| Formula | Case | Functional | Remark | Segregation energy from the film's middle (negative if favorable) [eV per Sn] |
|---|---|---|---|---|
| free-standing (001) slab of monoclinic (P21/c) ZrO₂ with 6 cation layers | 2×1 cell, bare, 1 Sn_Zr per 54 Å² cell, dopants in the second cation layer | r2SCAN on r2SCAN+rVV10 geometries | the same calculation in r2SCAN+rVV10 missed its lab check | -0.048 |